DFT (r2SCAN) run on HP-potassium triborate [C2/c], temp. 600 K finished: median speed (heat carriers along the worst direction) = 1.2 km/s, median lifetime (heat carriers along the worst direction) = 0.59 ps
DFT (r2SCAN) run on Gd2OSe2 [Pnma], temp. 600 K finished: median speed (heat carriers along the best direction) = 1.6 km/s, median lifetime (heat carriers along the best direction) = 3.9 ps
DFT (r2SCAN) run on Mg3PdO2(BO3)2 [C2/m], at 300 K finished: median speed (heat carriers along the worst direction) = 3.2 km/s, median lifetime (heat carriers along the worst direction) = 21 ps
r2SCAN+U run on NiAu2F8 [P21/c], temp. 300 K finished: median speed (heat carriers along the worst direction) = 0.93 km/s, median lifetime (heat carriers along the worst direction) = 9.5 ps
DFT (r2SCAN) run on CaGeSeO6 [P312], temp. 300 K finished: median speed (heat carriers along the worst direction) = 2.2 km/s, median lifetime (heat carriers along the worst direction) = 14 ps
DFT (r2SCAN) run on Ba2TaMoN5 [Cmc21], temp. 300 K finished: median speed (heat carriers along the best direction) = 1.7 km/s, median lifetime (heat carriers along the best direction) = 4.5 ps
r2SCAN+U+rVV10 run on scacchite (MnCl2) [R-3m], at 300 K finished: median speed (heat carriers along the best direction) = 2.2 km/s, median lifetime (heat carriers along the best direction) = 4.6 ps
r2SCAN+U run on 2H-silver cobaltite [P63/mmc], temp. 300 K finished: median speed (heat carriers along the worst direction) = 3.7 km/s, median lifetime (heat carriers along the worst direction) = 29 ps
DFT (r2SCAN) run on SrSnTeO6 [P312], temp. 300 K finished: median speed (heat carriers along the best direction) = 2.3 km/s, median lifetime (heat carriers along the best direction) = 14 ps
r2SCAN+rVV10 run on BiZnO2F [P4mm], temp. 300 K finished: median speed (heat carriers along the worst direction) = 1.6 km/s, median lifetime (heat carriers along the worst direction) = 33 ps
DFT (r2SCAN) run on Chinese purple [I41/acd], temp. 300 K finished: median speed (heat carriers along the worst direction) = 1.4 km/s, median lifetime (heat carriers along the worst direction) = 4.2 ps
DFT (r2SCAN) run on α-B2O3 [P3121], at 300 K finished: median speed (heat carriers along the worst direction) = 2.2 km/s, median lifetime (heat carriers along the worst direction) = 4.2 ps
DFT (r2SCAN) run on calcium dihydrogen pyrophosphate [C2/c], temp. 300 K finished: median speed (heat carriers along the worst direction) = 2.0 km/s, median lifetime (heat carriers along the worst direction) = 9.0 ps
r2SCAN+rVV10 run on ThNI [P4/nmm], at 600 K finished: median speed (heat carriers along the worst direction) = 0.80 km/s, median lifetime (heat carriers along the worst direction) = 8.5 ps
DFT (r2SCAN) run on AgZnRhF6 [P-31c], at 300 K finished: median speed (heat carriers along the best direction) = 1.4 km/s, median lifetime (heat carriers along the best direction) = 4.0 ps
r2SCAN+rVV10 run on Mg2Al2Se5 [P-3m1], at 300 K finished: median speed (heat carriers along the best direction) = 1.9 km/s, median lifetime (heat carriers along the best direction) = 11 ps